Simulation summary

r2SCAN+rVV10 run on AuTaSbS5 [P-1] finished: calculated density = 5.86 g cm⁻³, E_compound − E_competing phases = 59 meV per atom, cohesive energy per atom = 4.33 eV per atom, density of states at the Fermi energy = 0.10 per eV per atom
r2SCAN meta-GGA run on FeCo2 [I4/mmm] finished: shear modulus of elasticity = 120 GPa, Young's modulus = 300 GPa